Compound  Symmetry  System  Method  Remark  Result
Cu<sub>2</sub>In<sub>2</sub>Se<sub>3</sub>S  C2  n-type conduction  HSE06 + SOC  -  absolute Seebeck coefficient S(T = 600 K) at doping level N = 1e+18 cm⁻³ -297 μV K⁻¹; absolute Seebeck coefficient S(T = 600 K) at doping level N = 1e+19 cm⁻³ -129 μV K⁻¹; absolute Seebeck coefficient S(T = 600 K) at doping level N = 1e+20 cm⁻³ -43 μV K⁻¹
pyrochlore-type Pd<sub>2</sub>In<sub>2</sub>O<sub>7</sub>  -  p-type transport  r²SCAN + SOC  -  absolute Seebeck coefficient S(T = 600 K) at doping level N = 1e+18 cm⁻³ 798 μV K⁻¹; absolute Seebeck coefficient S(T = 600 K) at doping level N = 1e+19 cm⁻³ 600 μV K⁻¹; absolute Seebeck coefficient S(T = 600 K) at doping level N = 1e+20 cm⁻³ 403 μV K⁻¹; absolute Seebeck coefficient S(T = 600 K) at doping level N = 1e+21 cm⁻³ 218 μV K⁻¹
Ca<sub>2</sub>Bi<sub>2</sub>Se<sub>5</sub>  P-3m1  n-type conduction  HSE06 + SOC  -  absolute Seebeck coefficient S(T = 600 K) at doping level N = 1e+18 cm⁻³ -445 μV K⁻¹; absolute Seebeck coefficient S(T = 600 K) at doping level N = 1e+19 cm⁻³ -256 μV K⁻¹; absolute Seebeck coefficient S(T = 600 K) at doping level N = 1e+20 cm⁻³ -114 μV K⁻¹
Ba<sub>2</sub>Ca<sub>2</sub>BiSbO  I4mm  n-type conduction  HSE06 + SOC  -  absolute Seebeck coefficient S(T = 600 K) at doping level N = 1e+18 cm⁻³ -333 μV K⁻¹; absolute Seebeck coefficient S(T = 600 K) at doping level N = 1e+19 cm⁻³ -214 μV K⁻¹; absolute Seebeck coefficient S(T = 600 K) at doping level N = 1e+20 cm⁻³ -81 μV K⁻¹
WMo<sub>2</sub>Te<sub>4</sub>Se<sub>2</sub>  P3m1  n-type conduction  HSE06 + SOC  -  absolute Seebeck coefficient S(T = 600 K) at doping level N = 1e+18 cm⁻³ -508 μV K⁻¹; absolute Seebeck coefficient S(T = 600 K) at doping level N = 1e+19 cm⁻³ -314 μV K⁻¹; absolute Seebeck coefficient S(T = 600 K) at doping level N = 1e+20 cm⁻³ -123 μV K⁻¹; absolute Seebeck coefficient S(T = 600 K) at doping level N = 1e+21 cm⁻³ -55 μV K⁻¹
K2ZnSi2O6  C2221  electrons  r²SCAN + SOC  -  absolute Seebeck coefficient S(T = 600 K) at doping level N = 1e+18 cm⁻³ -484 μV K⁻¹; absolute Seebeck coefficient S(T = 600 K) at doping level N = 1e+19 cm⁻³ -289 μV K⁻¹; absolute Seebeck coefficient S(T = 600 K) at doping level N = 1e+20 cm⁻³ -118 μV K⁻¹
LiBaGe<sub>2</sub>  Pnma  n-type conduction  HSE06 + SOC  -  absolute Seebeck coefficient S(T = 600 K) at doping level N = 1e+18 cm⁻³ 1 μV K⁻¹; absolute Seebeck coefficient S(T = 600 K) at doping level N = 1e+19 cm⁻³ 1 μV K⁻¹; absolute Seebeck coefficient S(T = 600 K) at doping level N = 1e+20 cm⁻³ 2 μV K⁻¹; absolute Seebeck coefficient S(T = 600 K) at doping level N = 1e+21 cm⁻³ 6 μV K⁻¹
wurtsalt ZnZrN<sub>2</sub>  -  p-type transport  HSE06 + SOC  -  absolute Seebeck coefficient S(T = 600 K) at doping level N = 1e+18 cm⁻³ 610 μV K⁻¹; absolute Seebeck coefficient S(T = 600 K) at doping level N = 1e+19 cm⁻³ 413 μV K⁻¹; absolute Seebeck coefficient S(T = 600 K) at doping level N = 1e+20 cm⁻³ 225 μV K⁻¹; absolute Seebeck coefficient S(T = 600 K) at doping level N = 1e+21 cm⁻³ 100 μV K⁻¹
BaMg<sub>2</sub>Ti<sub>2</sub>O<sub>7</sub>  Imm2  n-type conduction  HSE06 + SOC  -  absolute Seebeck coefficient S(T = 600 K) at doping level N = 1e+18 cm⁻³ -730 μV K⁻¹; absolute Seebeck coefficient S(T = 600 K) at doping level N = 1e+19 cm⁻³ -532 μV K⁻¹; absolute Seebeck coefficient S(T = 600 K) at doping level N = 1e+20 cm⁻³ -335 μV K⁻¹; absolute Seebeck coefficient S(T = 600 K) at doping level N = 1e+21 cm⁻³ -146 μV K⁻¹
CaLa<sub>2</sub>Te<sub>4</sub>  I-42d  n-type conduction  r²SCAN + SOC  -  absolute Seebeck coefficient S(T = 600 K) at doping level N = 1e+18 cm⁻³ -617 μV K⁻¹; absolute Seebeck coefficient S(T = 600 K) at doping level N = 1e+19 cm⁻³ -423 μV K⁻¹; absolute Seebeck coefficient S(T = 600 K) at doping level N = 1e+20 cm⁻³ -255 μV K⁻¹; absolute Seebeck coefficient S(T = 600 K) at doping level N = 1e+21 cm⁻³ -123 μV K⁻¹
BaCdP<sub>2</sub>O<sub>7</sub>  P-1  n-type conduction  HSE06 + SOC  -  absolute Seebeck coefficient S(T = 600 K) at doping level N = 1e+18 cm⁻³ -511 μV K⁻¹; absolute Seebeck coefficient S(T = 600 K) at doping level N = 1e+19 cm⁻³ -315 μV K⁻¹; absolute Seebeck coefficient S(T = 600 K) at doping level N = 1e+20 cm⁻³ -139 μV K⁻¹
ScSnSe<sub>3</sub>  Cmc2<sub>1</sub>  n-type conduction  r²SCAN + SOC  The undoped crystal's own electrons and holes change the coefficient by 10 μV/K or more up to 10²⁰ per cm³ at 300 K, up to 10²¹ at 600 K and up to 10²¹ at 900 K, and the second set's often at heavier doping and lower temperature too. Those values, of which some even have their sign reversed, hang on the overlap, and on giving electrons and holes the same relaxation time. r2SCAN can close a real gap. HSE06 gives these bands no gap  absolute Seebeck coefficient S(T = 600 K) at doping level N = 1e+18 cm⁻³ 2 μV K⁻¹; absolute Seebeck coefficient S(T = 600 K) at doping level N = 1e+19 cm⁻³ 2 μV K⁻¹; absolute Seebeck coefficient S(T = 600 K) at doping level N = 1e+20 cm⁻³ 2 μV K⁻¹; absolute Seebeck coefficient S(T = 600 K) at doping level N = 1e+21 cm⁻³ 2 μV K⁻¹
Cu<sub>2</sub>CdSiTeSe<sub>3</sub>  Cm  p-type transport  r²SCAN + SOC  The undoped crystal's own electrons and holes change the coefficient by 10 μV/K or more up to 10¹⁸ per cm³ at 600 K and up to 10¹⁹ at 900 K, and the second set's often at heavier doping and lower temperature too. Those values, of which some even have their sign reversed, hang on the gap, and on giving electrons and holes the same relaxation time. r2SCAN usually makes a gap too narrow. HSE06 gives these bands a gap of 1.28 eV  absolute Seebeck coefficient S(T = 600 K) at doping level N = 1e+18 cm⁻³ 632 μV K⁻¹; absolute Seebeck coefficient S(T = 600 K) at doping level N = 1e+19 cm⁻³ 448 μV K⁻¹; absolute Seebeck coefficient S(T = 600 K) at doping level N = 1e+20 cm⁻³ 269 μV K⁻¹; absolute Seebeck coefficient S(T = 600 K) at doping level N = 1e+21 cm⁻³ 132 μV K⁻¹
Ba3Mg2Cu2P4  P-3m1  holes  HSE06 + SOC  -  absolute Seebeck coefficient S(T = 600 K) at doping level N = 1e+18 cm⁻³ 527 μV K⁻¹; absolute Seebeck coefficient S(T = 600 K) at doping level N = 1e+19 cm⁻³ 335 μV K⁻¹; absolute Seebeck coefficient S(T = 600 K) at doping level N = 1e+20 cm⁻³ 141 μV K⁻¹; absolute Seebeck coefficient S(T = 600 K) at doping level N = 1e+21 cm⁻³ 49 μV K⁻¹
Nd<sub>2</sub>BiN  P4/nmm  p-type transport  r²SCAN + SOC  The undoped crystal's own electrons and holes change the coefficient by 10 μV/K or more up to 10²⁰ per cm³ at 300 K, up to 10²¹ at 600 K and up to 10²¹ at 900 K, and the second set's often at heavier doping and lower temperature too. Those values, of which some even have their sign reversed, hang on the overlap, and on giving electrons and holes the same relaxation time. r2SCAN can close a real gap. In the DFT code and without spin-orbit coupling, HSE06 gives these bands no gap  absolute Seebeck coefficient S(T = 600 K) at doping level N = 1e+18 cm⁻³ 3 μV K⁻¹; absolute Seebeck coefficient S(T = 600 K) at doping level N = 1e+19 cm⁻³ 4 μV K⁻¹; absolute Seebeck coefficient S(T = 600 K) at doping level N = 1e+20 cm⁻³ 13 μV K⁻¹; absolute Seebeck coefficient S(T = 600 K) at doping level N = 1e+21 cm⁻³ 48 μV K⁻¹
SrSb<sub>2</sub>  P2<sub>1</sub>/m  p-type transport  HSE06 + SOC  -  absolute Seebeck coefficient S(T = 600 K) at doping level N = 1e+18 cm⁻³ -9 μV K⁻¹; absolute Seebeck coefficient S(T = 600 K) at doping level N = 1e+19 cm⁻³ 54 μV K⁻¹; absolute Seebeck coefficient S(T = 600 K) at doping level N = 1e+20 cm⁻³ 117 μV K⁻¹; absolute Seebeck coefficient S(T = 600 K) at doping level N = 1e+21 cm⁻³ 42 μV K⁻¹
Na<sub>2</sub>HPO<sub>4</sub>·H<sub>2</sub>O  P-1  p-type transport  HSE06 + SOC  The holes are so heavy that they may hop rather than move in bands, which the calculation assumes  absolute Seebeck coefficient S(T = 600 K) at doping level N = 1e+18 cm⁻³ 841 μV K⁻¹; absolute Seebeck coefficient S(T = 600 K) at doping level N = 1e+19 cm⁻³ 643 μV K⁻¹; absolute Seebeck coefficient S(T = 600 K) at doping level N = 1e+20 cm⁻³ 444 μV K⁻¹; absolute Seebeck coefficient S(T = 600 K) at doping level N = 1e+21 cm⁻³ 244 μV K⁻¹
Sr<sub>4</sub>SnSe<sub>5</sub>  I4  p-type transport  r²SCAN + SOC  -  absolute Seebeck coefficient S(T = 600 K) at doping level N = 1e+18 cm⁻³ 658 μV K⁻¹; absolute Seebeck coefficient S(T = 600 K) at doping level N = 1e+19 cm⁻³ 460 μV K⁻¹; absolute Seebeck coefficient S(T = 600 K) at doping level N = 1e+20 cm⁻³ 260 μV K⁻¹; absolute Seebeck coefficient S(T = 600 K) at doping level N = 1e+21 cm⁻³ 47 μV K⁻¹
AgInTeS  Cc  n-type conduction  r²SCAN + SOC  The undoped crystal's own electrons and holes change the coefficient by 10 μV/K or more up to 10¹⁸ per cm³ at 900 K, and the second set's often at heavier doping and lower temperature too. Those values hang on the gap, and on giving electrons and holes the same relaxation time. r2SCAN usually makes a gap too narrow. HSE06 gives these bands a gap of 1.09 eV  absolute Seebeck coefficient S(T = 600 K) at doping level N = 1e+18 cm⁻³ -301 μV K⁻¹; absolute Seebeck coefficient S(T = 600 K) at doping level N = 1e+19 cm⁻³ -132 μV K⁻¹; absolute Seebeck coefficient S(T = 600 K) at doping level N = 1e+20 cm⁻³ -45 μV K⁻¹
K3CaHP2O8  C2/m  holes  r²SCAN + SOC  -  absolute Seebeck coefficient S(T = 600 K) at doping level N = 1e+18 cm⁻³ 783 μV K⁻¹; absolute Seebeck coefficient S(T = 600 K) at doping level N = 1e+19 cm⁻³ 585 μV K⁻¹; absolute Seebeck coefficient S(T = 600 K) at doping level N = 1e+20 cm⁻³ 388 μV K⁻¹; absolute Seebeck coefficient S(T = 600 K) at doping level N = 1e+21 cm⁻³ 202 μV K⁻¹
C<sub>4</sub>H<sub>7</sub>N<sub>8</sub>NaO<sub>3</sub>  P-1  n-type conduction  HSE06 + SOC  -  absolute Seebeck coefficient S(T = 600 K) at doping level N = 1e+18 cm⁻³ -730 μV K⁻¹; absolute Seebeck coefficient S(T = 600 K) at doping level N = 1e+19 cm⁻³ -531 μV K⁻¹; absolute Seebeck coefficient S(T = 600 K) at doping level N = 1e+20 cm⁻³ -333 μV K⁻¹; absolute Seebeck coefficient S(T = 600 K) at doping level N = 1e+21 cm⁻³ -138 μV K⁻¹
CaLaCuSe2S  Cmcm  electrons  HSE06 + SOC  -  absolute Seebeck coefficient S(T = 600 K) at doping level N = 1e+18 cm⁻³ -542 μV K⁻¹; absolute Seebeck coefficient S(T = 600 K) at doping level N = 1e+19 cm⁻³ -345 μV K⁻¹; absolute Seebeck coefficient S(T = 600 K) at doping level N = 1e+20 cm⁻³ -160 μV K⁻¹; absolute Seebeck coefficient S(T = 600 K) at doping level N = 1e+21 cm⁻³ -46 μV K⁻¹
Ca<sub>2</sub>MgAs<sub>2</sub>  Cmc2<sub>1</sub>  n-type conduction  r²SCAN + SOC  -  absolute Seebeck coefficient S(T = 600 K) at doping level N = 1e+18 cm⁻³ -504 μV K⁻¹; absolute Seebeck coefficient S(T = 600 K) at doping level N = 1e+19 cm⁻³ -309 μV K⁻¹; absolute Seebeck coefficient S(T = 600 K) at doping level N = 1e+20 cm⁻³ -135 μV K⁻¹; absolute Seebeck coefficient S(T = 600 K) at doping level N = 1e+21 cm⁻³ -59 μV K⁻¹
CaCuScSeS<sub>2</sub>  Cmcm  p-type transport  HSE06 + SOC  -  absolute Seebeck coefficient S(T = 600 K) at doping level N = 1e+18 cm⁻³ 623 μV K⁻¹; absolute Seebeck coefficient S(T = 600 K) at doping level N = 1e+19 cm⁻³ 426 μV K⁻¹; absolute Seebeck coefficient S(T = 600 K) at doping level N = 1e+20 cm⁻³ 242 μV K⁻¹; absolute Seebeck coefficient S(T = 600 K) at doping level N = 1e+21 cm⁻³ 94 μV K⁻¹